1. ordered W₀.₅Mo₀.₅SSe [Cm, monoclinic]: PBE+D3(BJ) directionally averaged hole effective mass (harmonic mean) 0.764 m_e
2. Bi₂Te₃ [R3̄m, rhombohedral]: LDA (remark: doubtful: the gap is so narrow that the bands may be inverted) directionally averaged hole effective mass (harmonic mean) 0.059 m_e; vs experiment: hole mass 0.21 m_e (300 K)
3. ordered Mg₀.₅Zn₀.₅Te [P4̄m2, tetragonal]: WC directionally averaged hole effective mass (harmonic mean) 0.270 m_e
4. CdMgMoWO8 [P2]: r²SCAN (remark: doubtful) directionally averaged hole effective mass (harmonic mean) 2.474 m_e
5. Ba2SnPbO6 [I4/m]: PBE directionally averaged hole effective mass (harmonic mean) 1.515 m_e
6. TeSe₃O₁₂ [P1̄, triclinic]: PBE (remark: doubtful) directionally averaged hole effective mass (harmonic mean) 2.529 m_e
7. Li2AgSb [Cmcm]: PBE+D3(BJ) (remark: doubtful: the gap is so narrow that the bands may be inverted) directionally averaged hole effective mass (harmonic mean) 0.143 m_e
8. Ge₃N₄ [I4̄3d, cubic]: LDA (remark: doubtful) directionally averaged hole effective mass (harmonic mean) 1.477 m_e
9. ordered Ga₀.₅Al₀.₅P₀.₅Sb₀.₅ [R3m, rhombohedral]: PBEsol directionally averaged hole effective mass (harmonic mean) 0.145 m_e, GH 37.59 GPa, polycrystalline Young's modulus (Hill) 94.88 GPa, C11 124.1 GPa, C12 41.07 GPa
10. In₆Se₅S [Cm, monoclinic]: r²SCAN directionally averaged hole effective mass (harmonic mean) 0.240 m_e
11. SiGe3O8 [P3]: PBE directionally averaged hole effective mass (harmonic mean) 2.369 m_e
12. AlGaHgO₄ [R3m, rhombohedral]: LDA (remark: doubtful) directionally averaged hole effective mass (harmonic mean) 0.862 m_e